First-principles data

DFT-r2SCAN run on NbC (Fm-3m), rhodium diffusing by the vacancy mechanism, substitutional on the C site, paired with V_C (remark: this method missed its lab check) finished: Q at fixed vacancy concentration = 2.79 eV
r²SCAN on r²SCAN+rVV10 geometries run on bare Cu(111), C atom (bonded to 3 H and N; one of 6 alike) of intact adsorbed SiMe(NMe2)3, coverage 1.14 per nm² finished: net Bader charge of the carbon atom in the ground state = 0.28 e, CLS_max − CLS_min for C 1s over like atoms (initial state) = 0.24 eV
RPBE//rev-vdW-DF2 run on reaction Co(EtCp)2(g) + 5 CH3OH(g) → Co(s) + 7 C2H4(g) + 5 HCHO(g) (remark: this method missed its lab check, putting depositions too far uphill) finished: electronic energy change of the reaction, ΔE = 5.82 eV, ΔG at 200 °C with each gas at 1 bar = 0.39 eV, ΔG at 300 °C with each gas at 1 bar = -0.57 eV, ΔG at 400 °C with each gas at 1 bar = -1.51 eV
DD-PBE0 on HSE06 geometries run on α-quartz GeO2, F_O-F_O pair, charge -1, spin 1/2, about C1 symmetry, nucleus: Ge with 2 O at 1.82 Å, 1 F at 1.83 Å and 1 Ge at 2.67 Å, with the most spin (remark: this charge is never the stable one; the isotropic part lacks core polarization) finished: ⁷³Ge isotropic HF parameter a = -698 MHz, b(⁷³Ge) (hyperfine tensor with A∥ = a + 2b) = -10.2 MHz
optB88-vdW//rev-vdW-DF2 run on the reaction Al(N(CH3)2)2(Me-amd)* → Al(N(CH3)2)(Me-amd)* + N(CH3)2* on Al-terminated NiAl(100), Me-amd: N,N'-dimethylacetamidinate (remark: this method puts whole depositions too far uphill) finished: reaction energy at infinite separation of the adsorbed species = -0.12 eV
r²SCAN+rVV10 run on bare Ge(100) slab with p(2×2) dimer buckling, surface Ge atom (bonded to 3 Ge, and to C of the adsorbate; 0.4 Å below the adsorbate-free surface's top heavy atom) beside reacted AlEt3 (split into C4H10Al (on Ge) and C2H5 (on Ge)), adsorbate coverage of 0.78 per nm² (remark: other products may be lower) finished: shortest Ge–Ge bond = 2.46 Å, longest Ge–Ge bond length = 2.50 Å, Ge–C(ads) bond length = 1.98 Å
r²SCAN on r²SCAN+rVV10 geometries run on a-GeS2, reaction S-S + H2 → S-H + H-S of one molecule with one S-S bond, at one 2.06 Å bond picked for a low transition state, for a low product and as typical, with the attacked S bonded to 1 S and 1 Ge, and the leaving S to 1 S and 1 Ge at an angle of 101° to the bond (remark: the same calculation in r2SCAN+rVV10 missed its lab check on reaction energies; a learned potential made the glass) finished: reaction energy relative to the gas-phase molecule and the pristine glass (negative = exothermic) = -1.12 eV
r²SCAN+rVV10 run on a-As2Se3, one N2 molecule, TS geometry at one supercell's bottleneck, centred 2.2 Å from the nearest atom of the empty host, with a closest N–As contact of 2.96 Å (remark: a learned potential made the glass; a lower path may be missing) finished: highest harmonic eigenfrequency of the guest with the glass immobilised = 2430 cm⁻¹, 2nd highest guest harmonic frequency in the frozen-host approximation = 200 cm⁻¹, 3rd largest harmonic wavenumber of the guest species with the host immobilized = 180 cm⁻¹, rigid-host harmonic frequency ω of guest mode 4 (in descending order of frequency) = 160 cm⁻¹, rigid-host harmonic frequency ω of guest mode 5 (in descending order of frequency) = 90 cm⁻¹
r²SCAN+rVV10 run on α-cristobalite SiO2(101) with 4.9 single silanols per nm², band of the rock of CH3 bonded to Si (mixed with the antisymmetric Si-C stretch of CH3 bonded to Si; the 3rd highest in wavenumber of 3 such; one mode per cell) at the reacting site before the step O-SiMe3* + WF6 → O-WF5* + SiMe3F (earlier: SiMe3(NMe2) binds at O-H and loses NMe2 as HNMe2), 1.6 nm² cell (remark: not checked against measurements) finished: IR band intensity per simulation cell (electric field along the surface normal) = 0.2 km/mol
optB88-vdW//rev-vdW-DF2 run on Hf(HCl)Cp(NH)Cl2 adsorbed on Hf/N-terminated HfN(100) (remark: the same calculation in rev-vdW-DF2 missed its lab check; an adsorbate's ring lies on the surface, and has nearly left its metal; some starts fell apart, so it may be short-lived) finished: formation energy relative to Hf(s), CH4(g), HCl(g), NH3(g) and H2(g) = -3.14 eV
optB88-vdW//rev-vdW-DF2 run on Cu(dmap)2* → Cu(CH3N(CH3)CH2CH(CH2)O)(dmap)* + H*, θ-CuAl2(001) (Al-terminated), 5.5 C2H5 nm⁻² precoverage, 1.83 nm² cell, dmap: 1-dimethylamino-2-propoxide (remark: the same calculation in rev-vdW-DF2 missed its lab check on clean surfaces' barriers; the surface itself rearranges; the layer rearranges into a higher form than its reference, and a lower one may exist) finished: transition-state energy relative to the gas-phase reactant = 0.23 eV, ΔE_TS relative to the clean surface (gas-phase reference for both) = 3.40 eV
r²SCAN molecular dynamics run on clean RuAl(110), recoil ejection of Ru from the surface, kick along the outward normal to the Ru atom, which has 4 Ru-Ru and 6 Ru-Al bonds to the surface and is outermost, 1.00 nm² cell at 0 K, one trajectory after a recoil of 7.863 eV finished: attractive force drawing Ru back to the surface after 153.13 fs = 0.71 eV/Å, attractive force drawing Ru back to the surface after 203.77 fs = 0.34 eV/Å
ωB97M-V/SMD//B3LYP-D4 run on transition state in the aqueous cleavage of the Ge-H bond of Ge(SiH3)3-H (a cluster model of SiGe) by acid hydrolysis with H3O⁺, 3 further explicit waters, etchant at 1 mol/L, direct path with no adduct; at this point: Ge-O forms, Ge-H breaks and H transfer finished: Ge-H Wiberg bond order (bond to the leaving group) = 0.36, net atomic charge of the germanium centre from intrinsic atomic orbitals = 0.10 e, charge of the departing H atom in the intrinsic atomic orbital basis = -0.13 e, Wiberg index for the partially formed Ge-O bond = 0.22
HSE06 on r²SCAN geometries run on a-In-Zn-O (cation ratio In:Zn = 2:1), H atom (neighbours Zn at 1.91 Å (which has 4 O), In at 2.01 Å (6 O), Zn at 2.06 Å (4 O); nearest O at 2.59 and 2.62 Å) at interstitial H (charge -1; as H on metal; nearest metals Zn at 1.9 Å, In at 2.0 Å, Zn at 2.1 Å, Zn at 2.8 Å and In at 3.3 Å) (remark: such values missed their lab check, which had only other elements; a learned potential made the glass; usually not the lowest form at this charge) finished: ²H C_Q = 0.020 MHz, quadrupole asymmetry parameter η = 0.67
r²SCAN+rVV10 run on amorphous Ga2O3, reaction Ga-O + H2 → Ga-H + H-O of one molecule with one Ga-O bond, at one 1.78 Å bond picked for a low transition state and for a low product, with the attacked Ga bonded to 4 O, and the leaving O to 2 Ga at an angle of 140° to the bond (remark: a learned potential made the glass; other bonds change too; reducing the cations instead may be far more favourable; the attacked bond doesn't fully break) finished: reaction-energy zero-point correction ΔZPE (free gas and pristine glass as reference) = 0.24 eV
DFT-r2SCAN run on TaN (P-6m2), (10-10) cleavage through a layer of substitutional S on N sites, WC-type structure, 2.95 S per nm² or 1 per 4 primitive cells of the plane, neutral cell, cut between atomic planes 1.70 Å apart, with N outermost on one side and Ta on the other, with S on the relaxed surface after cleaving, on the side cut with N outermost (remark: r2SCAN probably overstates the clean faces' magnetism) finished: net Bader charge of sulfur = -1.03 e, nearest S–Ta separation = 2.528 Å, height of sulfur relative to the outermost substrate atom = 0.77 Å
HSE06 ΔSCF on r²SCAN+rVV10 geometries run on bare β-Si3N4 (0001) surface, Cl atom (bonded to Ta; Cl-Ta 2.22 Å) of intact adsorbed TaCl5, adsorbate coverage of 0.67 per nm² (remark: not checked against measurements; the surface is metastable, as it has a lower form; partly dissociated, with a bond stretched by over 18%; less sure, as electrons probably drifted into a level that the hole pulls down) finished: core-level Cl 2p3/2 binding-energy shift relative to Cl bonded to Ta in gaseous TaCl5, a mean over 5 such atoms = -0.41 eV
DFT-HSE06 run on diamond cubic Si, As_Si-Cl_i pair, net spin moment: 1 μB for charge +1, 0 μB for charge 0, metastable defect configuration for charge 0 (remark: one charge is never the lowest (negative U)) finished: ΔQ (+1/0) = 7.40 amu^½ Å, largest shift in atomic position between the relaxed +1 and 0 charge states = 1.07 Å
DFT-HSE06 run on interstitial O near the interface of SiO2 on the polar faces of 4H-SiC, 3.1 Å into the amorphous SiO2 from interface 1, the Si face, (0001), of 4H-SiC against SiO2, bonded to 1 O + 1 Si at charge 0, bonded to 2 Si at charge -2 (remark: one site in one model) finished: net spin magnetic moment in charge state 0 = 0.00 μ_B, shortest bond distance from the O atom, to a neighboring O, charge state 0 = 1.430 Å, net atomic charge on the O atom from IAO population analysis, charge state 0 = -0.50 e
DD-r²SCAN run on corundum (Al2O3), Si_Al center, N↑ − N↓ equivalent to 0 μB at q = +1 and 1 μB at q = 0 (remark: one charge is never the lowest (negative U)) finished: (+1/0) donor level above the valence band = 8.70 eV, (+1/0) donor level below the conduction band = 1.45 eV
ωB97M-V/C-PCM//B3LYP-D4 run on Si-Si scission by NH2O⁻(aq) (Si model cluster: SiHF2-SiH3), 3 extra explicit H2O, [etchant] = 1 M, associative pathway (remark: this method missed its lab check; the change with temperature is unreliable) finished: log10(k_Eyring/s⁻¹) per bond at 80 °C with 1 mol/L etchant = 6.2
optB88-vdW//rev-vdW-DF2 run on reaction TiCpCl3* → TiCpCl2* + Cl* on Si-terminated C54-TiSi2(111) precovered with 3.3 (Cp) per nm², in-plane cell area 1.82 nm² (remark: the same calculation in rev-vdW-DF2 missed its lab check on clean surfaces' barriers; only an estimate, as no saddle converged; the clean surface's cell may differ in width; it binds differently on the clean surface) finished: ΔE_TS relative to the clean surface (gas-phase reference for both) = 0.46 eV
r²SCAN+rVV10 run on a free-standing (110) film of 8 cation layers cut from polar orthorhombic (Pca21) HfO2, polar axis c, with 1 × (O added as a peroxide) on each face per 36 Å² cell (remark: the same calculation in HSE06 missed its lab check; the k-mesh can miss a band edge) finished: mean bulk-based ionization potential (IP) of the top and bottom surfaces = 7.44 eV
DFT-HSE06 run on normal spinel Al2MgO4, Mn_Mg center (remark: this method missed its lab check on levels) finished: no-phonon line energy for electron trapping by the defect in charge state +1 = 5.14 eV, Franck-Condon shift d_FC for capture of an electron by a center of charge +1 = 1.50 eV, ⟨ħω⟩ (e⁻ capture, initial q = +1) = 87 meV, lower bound on the electron–phonon coupling strength (Huang–Rhys S) for electron capture at defect charge +1 = 17.3, classical electron capture barrier for charge state +1 = 2.20 eV, PL peak position for radiative electron capture by the +1 charge state = 3.64 eV
PBE0-D3(BJ)//ωB97X-D3(BJ) run on gas-phase dissociation GaMe3(thf) → GaMe3 + THF, thf: tetrahydrofuran (remark: not checked against measurements) finished: ΔE_diss(0 K) = 0.57 eV
RPBE//r²SCAN+rVV10 run on β-ZrF4 (-111) surface, reaction ZrH3* + F* + SiH4(g) → ZrH4* + SiH3F(g) at a top Zr atom (originally bonded to 6 F), surface area of 1.80 nm² per cell (remark: not checked against measurements) finished: reaction energy of ligand uptake = 0.22 eV
LDA on r²SCAN+rVV10 geometries run on wurtzite-phase Al0.67Sc0.33N(0001) layer between two platinum (111) contacts held at the same potential, 8 cation planes thick, ordered alloy with zigzag chains of the rarer cation, fcc Pt strained to fit the film, abrupt single-domain model, polarized from bottom to top, with one added N atom in the layer of cation plane 7 from the bottom, one per 55 Å², neutral cell (remark: not checked against measurements) finished: formation energy of the added N, relative to N2 at 0 K, uncorrected = 2.13 eV
DFT-r2SCAN run on AlSb (F-43m), fully relaxed (111)[-1-12] shear deformation finished: strain normal to the shear plane at 21% shear strain = 1.5 %, strain normal to the shear plane at 24.5% shear strain = 2.0 %, strain normal to the shear plane at 28% shear strain = 2.5 %, strain normal to the shear plane at 31.5% shear strain = 2.6 %
r²SCAN+rVV10 run on gamma-InSe (R3m), interstitial Ar finished: Bader charge on Ar for defect charge state q = 0 = -0.07 e
transition-state theory on rev-vdW-DF2 on r²SCAN+rVV10 geometries run on amorphous HfAl2O5, one N2 molecule (remark: not checked against measurements; a learned potential made the glass; for the intact gas, which may also react with the glass; uncertain by an order of magnitude or more; a real film may be far more permeable; in some cells the gas is partly an ion, which semilocal DFT favours, or one of the path's saddles is unconfirmed, so the barrier may be too low, or a lower path may be missing, or the gas reacts beyond the saddle) finished: log10 of the permeation coefficient in mol/(m·s·Pa) (low-pressure limit, 25 °C, median of 5 cells) = -96.4, log10 of the permeation coefficient in mol/(m·s·Pa) (low-pressure limit, 200 °C, median of 5 cells) = -66.7, log10 of the permeation coefficient in mol/(m·s·Pa) (low-pressure limit, 400 °C, median of 5 cells) = -51.7
r²SCAN+rVV10 on rev-vdW-DF2 geometries run on clean TiO2 anatase (101), ordered monolayer of the thiol C11H25NS (R-SH → RS* + H*, R = 11-aminoundecyl, H* on a surface anion) (remark: this kind of calculation missed its lab check; at one density or more, protons moved, so the layer isn't quite the equation's product) finished: surface density that minimises the energy per adsorbed molecule (2.58, 3.45 and 5.17 compared) = 5.17 molecules/nm²
G0W0@ωB97X-D3(BJ)//ωB97X-D3(BJ) run on gaseous SbOF3, name: trifluorooxoantimony finished: binding energy of occupied level 1, counted from the highest, with levels of like energy grouped = 12.5 eV